Ba2ThMn2As4 (space group C2/m) was studied in r2SCAN, averaged at 300 K, where its mean hole mass equals 0.68 mₑ.